Calculations on YIrAl [P-62m] with PBEsol yield a resistivity ρ at 300 K of 74.4 μΩ cm.
With PBEsol, we obtain for ordered MoAs₀.₅P₀.₅ [Pmc2₁] a resistivity ρ at 300 K of 45.5 μΩ cm.